Calculated properties

With r²SCAN+rVV10, we obtain for the etch step (*Si)3SiF + F(g) → (*Si)2SiF2 + *Si• (F• breaking the Si-Si back bond) on Si(111) terminated with one H per outermost Si atom (surface unit cell of 1.15 nm²) a ZPVE correction to ΔE<sub>rxn</sub> (product relative to separated reactants) of 0.06 eV. Calculations on the reaction Hf-O + H2 → Hf-H + H-O of one molecule with one Hf-O bond in HfO<sub>2</sub> (amorphous) (breaking one 1.92 Å bond, chosen for its low saddle-point energy, between an attacked Hf with 7 O ligands and a leaving O linking 2 Hf at an angle of 113°) with r²SCAN+rVV10 (remark: a learned potential made the glass; other bonds change too; the attacked bond doesn't fully break) yield a zero-point energy correction to the reaction energy (relative to the free gas and the empty glass) of 0.24 eV. With r²SCAN+rVV10, we obtain for the reaction Cl* + H* → HCl(g) (recombinative desorption) at two neighbouring rebonded atoms at a step's foot (Ge-Cl and Ge-H) on otherwise clean Si(001)-2×1 with rebonded SB steps (4.73 nm² cell) (remark: a structure isn't fully relaxed; the steps were kept buckled, though a level form with spins is lower in some methods) a ZPE contribution to the reaction energy, taken to the separated products of -0.07 eV. With r²SCAN+rVV10, we obtain for the reaction Si-N + NH3 → Si-NH2 + H-N of one molecule with one Si-N bond in Si<sub>3</sub>N<sub>4</sub> (amorphous) (one bond chosen as representative, 1.74 Å long, coordination 4 N at the attacked Si and 3 Si at the leaving N, angles to the bond at that N 118° and 124°) (remark: a learned potential made the glass; other bonds change too; the attacked bond doesn't fully break) a zero-point energy correction to the reaction energy (relative to the free gas and the empty glass) of 0.17 eV.